Computed values

SnC$_{2}$N$_{4}$ (space group Pn-3m, #224) was studied in SCAN+rVV10, where its electron effective mass equals 1.13 m_e.
SnPtS$_{3}$Te (space group P3m1, #156) (+1.6% [11-20] uniaxial strain, lateral dimensions fixed) was studied in LDA, where its DOS within ~0.2 eV of E$_{F}$ equals 0.238 states/eV per atom.
Within PBEsol, silver gallium tin selenide (AgGaSnSe$_{4}$) (space group Imma, #74) is found to have an isotropic shear modulus μ (Hill approximation) of 17.65 GPa, a VRH-averaged elastic modulus E of 48.52 GPa, a ν (Hill average) of 0.374, a polycrystalline longitudinal sound velocity of 3.807 km/s, a speed of sound (shear waves, polycrystal) of 1.706 km/s and a Debye temperature from elastic constants of 198.8 K.
Within PBEsol, Au$_{2}$AgIn$_{2}$Sn intermetallic (space group R3m, #160) (-1.2% isotropic strain within the (0001) plane) is found to have a calculated energy band gap of 0.00 eV.
Within PET-MAD-S 1.6 (machine-learned potential), MgB$_{2}$GeN$_{4}$ (space group I-42m, #121) is found to have a volume of 8.5 A^3/atom.
BaAu$_{5}$Zn intermetallic (space group I-4m2, #119) was studied in LDA (VWN), where its calculated energy band gap equals 0.00 eV.
V$_{11}$Mo intermetallic (space group Immm, #71) (+1.5% [010] uniaxial strain, lateral dimensions fixed) was studied in r²SCAN, where its DOS within ~0.4 eV of E$_{F}$ equals 1.502 states/eV per atom, its energy relative to the unstrained structure equals 2.734 meV per atom and its axial stress under uniaxial loading (tensile positive) equals 4.202 GPa.
Nb$_{6}$Cu$_{7}$ intermetallic (space group R-3m, #166) was studied in r²SCAN, where its density equals 8.892 g/cm³, its mean nearest-neighbour distance equals 2.548 Å, its unit-cell parameter a equals 4.940 Å, its unit cell dimension c equals 26.57 Å and its avg. 1NN shell distance (Cu site) equals 2.662 Å.